Task: estimate the transition-state theory on r2SCAN+rVV10 result for the reaction Si-C + H2S → Si-SH + H-C of one molecule with one Si-C bond in hydrogenated amorphous silicon-carbon alloy (a-SiC:H) with 42 at.% H (model composition Si40C44H60) (at one 1.86 Å bond picked as typical, with the attacked Si bonded to 1 H and 3 C, and the leaving C to 4 Si at angles of 95°, 104° and 109° to the bond) (remark: not checked against measurements; the glass is a bond-switching model; no tunnelling or back reaction).
Answer: log10 of the frequency factor in s⁻¹ at 900 °C, zero-point term included 13.4

Task: estimate the transition-state theory on r2SCAN+rVV10 result for the reaction Si-O + H2 → Si-H + H-O of one molecule with one Si-O bond in a-SiOₓ (x = 1.75, Si40O70 model) (at one 1.65 Å bond picked for a low transition state, with the attacked Si bonded to 2 O and 2 Si, and the leaving O to 2 Si at an angle of 146° to the bond) (remark: not checked against measurements; the glass is a bond-switching model; no tunnelling or back reaction).
Answer: log10 of the frequency factor in s⁻¹ at 25 °C, zero-point term included 10.0, lg k at 400 °C (rate constant k in s⁻¹, reactant molecule already beside the bond) -4.4, base-10 logarithm of the per-bond reaction rate in s⁻¹ under equilibrium with the gas phase (p = 1 bar, T = 400 °C) -7.3, log10 of the frequency factor in s⁻¹ at 400 °C, zero-point term included 9.8, lg k at 900 °C (rate constant k in s⁻¹, reactant molecule already beside the bond) 1.5 and base-10 logarithm of the per-bond reaction rate in s⁻¹ under equilibrium with the gas phase (p = 1 bar, T = 900 °C) -1.3